Calculated properties

compound; space group; case; functional; remark; result
monoclinic ZrO2; P21/c; Y on Zr's site, charge +1, spin 1, about C1 symmetry, nucleus: O with 3 Zr at 2.09 to 2.40 Å and 1 O at 2.26 Å, 2.68 Å from the atom with the most spin; r2SCAN on HSE06 geometries; a lower, rearranged state exists; "¹⁷O C_Q -6.70 MHz; Voronoi spin population of the atom 0.530 electrons"
clean Mo(110); -; "band of the antisymmetric deformation of CH3 bonded to N (the higher in wavenumber of 2 such; 2 modes per cell) at the reacting site before the step NMe2* → MeN=CH2* + H* (earlier: NMe2 is adsorbed alone), 1.1 nm² cell"; r2SCAN+rVV10; not checked against measurements; IR intensity per cell with the field normal to the surface 8.6 km/mol
Ru(0001), with a quarter layer of O in hcp hollows (2×2); -; "Cl atom (in Cl4W; bonded to W, and to 2 Ru of the surface; Cl-W 2.75 Å, Cl-surface Ru 2.52 Å) of reacted WCl6 (split into Cl4W (on O and Ru) and 2 × Cl (on Ru)), coverage 0.99 per nm²"; r2SCAN ΔSCF on r2SCAN+rVV10 geometries; "not checked against measurements; other products may be lower"; "Cl 2p3/2 BE shift (after adding the work function of the surface without adsorbates, reference: Cl attached to W in WCl₆ vapor) -2.05 eV; Cl 2p3/2 BE shift, initial-state part (adsorbate-free surface WF added, reference: Cl bonded to W in gas-phase WCl₆) 0.24 eV; Cl 2p3/2 BE shift due to final-state effects, referenced to Cl bound to W in WCl₆ vapor (WF of the adsorbate-free surface added to the BE) -2.29 eV"
gallium arsenide (GaAs); -; complex of substitutional beryllium on the gallium site and substitutional oxygen on the arsenic site (Be_Ga–O_As), charge -1, spin 1/2, about Cs symmetry, nucleus: Ga with 4 As at 2.45 to 2.46 Å, 4.05 Å from the atom with the most spin, mean of 2 alike; hybrid DFT (HSE06); this charge is never the stable one; "Voronoi spin population of the atom 0.026 electrons; net s-electron spin within the atom's projector augmented-wave sphere 0.009 electrons; p contribution to the site's PAW-sphere spin magnetisation 0.011 electrons; integrated d spin density inside the atomic PAW sphere 0.003 electrons"
Si(100)-(2×1) surface with all dimers doubly occupied by Cl (one per dimer atom); -; recoil ejection of SiCl from the surface, kick 25° from the outward normal at a random open azimuth to the group SiCl as a whole, which has 3 Si-Si bonds to the surface and whose Si lies 1.94 Å below the highest atom, 1.18 nm² cell at 0 K, one trajectory after a recoil of 9.442 eV; r2SCAN molecular dynamics; -; "ΔE_pot(t = 145.93 fs) 7.11 eV; ΔE_pot(t = 179.79 fs) 7.11 eV; ΔE_pot(t = 214.77 fs) 7.52 eV; ΔE_pot(t = 253.08 fs) 6.85 eV; ΔE_pot(t = 292.35 fs) 7.59 eV"
6-layer stack of BN in Ab Ca Ab Ca Ab Bc stacking; -; sites lettered from the bottom, anions in capitals; r2SCAN+rVV10; not checked against measurements; "wavefunction weight on layer 5 from the bottom at the conduction band edge E_c 37 %; wavefunction weight on layer 6 from the bottom at the conduction band edge E_c 30 %"
diamond (carbon); -; Mn at a substitutional site, charge 0, spin 1/2, about D2d symmetry, nucleus: C with 4 C at 1.54 to 1.55 Å, 2.96 Å from the atom with the most spin, mean of 8 alike; r2SCAN on HSE06 geometries; in a test radical the isotropic part was over 25% off the all-electron value; "¹³C Fermi contact term a -1.67 MHz; dipolar part of the ¹³C hyperfine interaction, (A∥ − A_iso)/2 0.81 MHz"
SiO₂(101) (α-cristobalite, single SiOH: 4.9 nm⁻²); -; "C atom (in C5H14OSbSeSi; bonded to 2 H, O and C) of the adsorbed product of the step O-Sb(OEt)2* + Se(SiMe3)2 → O-Sb(OEt)(Se(SiMe3))* + SiMe3(OEt) (earlier: Sb(OEt)3 binds at O-H and loses OEt as EtOH), coverage 0.61 per nm²"; HSE06 ΔSCF on r2SCAN+rVV10 geometries; "its lab check passed, but had no case like this; the product may have lower forms; less sure, as electrons probably drifted into a level that the hole pulls down"; E_B(C 1s) (adsorbate-free surface E_vac = 0, calibrated to one experimental line) 291.95 eV